Calculated properties

Compound & Space group & Case & Functional & ΔE_f [eV] \\
\hline
Ga2CS & P3m1, trigonal & neutral vacancy on the Ga sublattice (VGa) (3-fold site), biaxial ε_∥ = +2%, (0001) plane in the ordered lattice's basis, cell size 36 atoms, μ_i at pure-element values & MACE-MPA-0 (machine-learned potential) & 2.4 \\